First-principles data

Within rMS-RPBEl, the (100) surface of LaCu₂GaSn [No. 129] (d_slab = 10.9 Å) (remark: doubtful: the cells may differ in a second way, such as a distortion that only some of them made, so their differences needn't come from the stated change) is found to have a vacuum work function of 3.76 eV.

Within HSE06 hybrid DFT, the (112̄0) surface of TiTaAlN [No. 187] (d_slab = 7.5 Å) is found to have a vacuum work function of 3.42 eV.

The (101̄1) surface of HfMn₆Sn₆ [No. 191] (d_slab = 8.2 Å) was studied in AM05, where its vacuum work function equals 4.13 eV.

Within r2SCAN meta-GGA, the (100) surface of Rh₄Ni₃Ge [No. 139] (d_slab = 9.5 Å) (remark: doubtful) is found to have a vacuum work function of 4.89 eV.

A film with its surfaces parallel to the (010) planes of MgIn₃Sn₂ (thickness ≈ 14 Å, indices referred to the ordered cell) was studied in r2SCAN meta-GGA, where its vacuum work function equals 4.20 eV.

A (100) film of MgScHf (about 8 Å thick) was studied in DFT (PBEsol), where its vacuum work function equals 3.33 eV.

The (112̄0) surface of MgYRh₄Sb₂ [No. 166] (d_slab = 11.1 Å) was studied in HSE06 hybrid DFT, where its vacuum work function equals 3.93 eV.

Within HSE06 hybrid DFT, the (010) surface of MgZrNi₂ [No. 38] (d_slab = 6.7 Å) is found to have a vacuum work function of 3.56 eV.

The (0001) surface of Fe₃Pt [No. 166] (d_slab = 4.3 Å) was studied in r2SCAN meta-GGA, where its vacuum work function equals 4.20 eV.

The (110) surface of MgLaYAl [No. 216] (d_slab = 5.3 Å) was studied in v2-sregTM, where its vacuum work function equals 3.25 eV.

Within HISS, the (110) surface of ZnAl₃ [No. 123] (d_slab = 10.0 Å) is found to have a vacuum work function of 4.47 eV.

The (10-10) surface of Mg3RhAg2 [P-3m1] (3.9 Å film) was studied in r²SCAN+D3(BJ)-ATM (remark: doubtful), where its vacuum work function equals 3.29 eV.

Within DFT (PBEsol), the (010) surface of Sc₃P₂ [No. 62] (d_slab = 3.7 Å) is found to have a vacuum work function of 3.14 eV.

An ultrathin sheet of MoVTe₄ [No. 8] (2-layer stack) was studied in HSE06+D3(BJ) (remark: doubtful), where its vacuum work function equals 5.01 eV.

A film with its surfaces parallel to the (100) planes of Zr₂Ge (thickness ~10 Å, Ti replacing the outermost Zr atoms) was studied in DFT (PBEsol), where its vacuum work function equals 3.65 eV.

The (101) surface of Ti₄CrGe₃ [No. 140] (d_slab = 4.4 Å) was studied in HSE12s, where its vacuum work function equals 3.89 eV.

A (100) film of SrAuP (about 8 Å thick (on the ordered crystal's own axes), with Ag for the outermost Au) was studied in HSE06 hybrid DFT, where its vacuum work function equals 3.09 eV.

The (101) surface of Sr₂Cu [No. 140] (d_slab = 7.7 Å) was studied in rev-vdW-DF2, where its vacuum work function equals 2.54 eV.

The (112̄0) surface of Sc₂InS [No. 160] (d_slab = 8.8 Å) was studied in DFT (PBEsol), where its vacuum work function equals 2.97 eV.

Within r²SCAN+D4+SOC, the (100) surface of Au₆Ag₂Zn₃ [No. 12] (d_slab = 9.2 Å) is found to have a vacuum work function of 4.60 eV.

The (010) surface of BaPtZn₃ [No. 36] (d_slab = 6.0 Å) was studied in r2SCAN meta-GGA, where its vacuum work function equals 2.70 eV.

Within r²SCAN+rVV10, the (10-10) surface of NiAs-type AlP [P63/mmc] (18.6 Å film) is found to have a vacuum work function of 5.99 eV.

Within r2SCAN meta-GGA, the (110) surface of RuPdGa₂ [No. 225] (d_slab = 4.3 Å) is found to have a vacuum work function of 4.66 eV.

A substitutional Se impurity at the F site (2-fold site) in a sheet of PtOF₂ (1 out of 16) was studied in DFT-LDA (remark: doubtful), where its vacuum work function equals 7.33 eV.

A substitutional Zr impurity at the Bi site in a sheet of MgBi₂Te₄ (1 out of 8) was studied in r2SCAN meta-GGA (remark: doubtful), where its vacuum work function equals 4.20 eV.

Within DFT-LDA, the (100) surface of BaWFeP₂ [No. 119] (d_slab = 3.8 Å) is found to have a vacuum work function of 4.39 eV.

The (111) surface of L12 ScRh₃ (d_slab = 6.7 Å) was studied in r2SCAN meta-GGA, where its vacuum work function equals 4.38 eV.

The (101̄0) surface of HfCoAl [No. 189] (d_slab = 5.9 Å) was studied in SCAN+rVV10, where its vacuum work function equals 3.69 eV.

Within HSE06 hybrid DFT, the (110) surface of Ti₄Rh₅Al [No. 123] (d_slab = 8.2 Å) is found to have a vacuum work function of 4.36 eV.

The (100) surface of FeCoPtNi [No. 119] (d_slab = 7.3 Å) was studied in r2SCAN meta-GGA, where its vacuum work function equals 4.62 eV.

A film with its surfaces parallel to the (101̄0) planes of RuZn₂Si (film thickness ~10 Å, plane indexed on the ordered lattice, Rh replacing the outermost Ru atoms) was studied in r2SCAN meta-GGA, where its vacuum work function equals 4.26 eV.

The (112̄0) surface of Ag₃Cu₂Al₂ [No. 160] (d_slab = 5.6 Å) was studied in r²SCAN+SOC, where its vacuum work function equals 4.03 eV.